At the PBEsol level, Tl2InCl3 (Cmmm) shows a formation energy of -0.9 eV per atom.